Simulation summary

formula, space group, case, method, remark, log10 of the vacancies per host atom needed to trap half of the B (100 °C), log10 of the vacancies per host atom needed to trap half of the B (400 °C), log10 of the vacancies per host atom needed to trap half of the B (800 °C)
Ta, P42/mnm, "B trapped at a vacancy, the lowest of the inequivalent Ta sites", DFT-r2SCAN, not checked against measurements, -26.0, -15.1, -10.1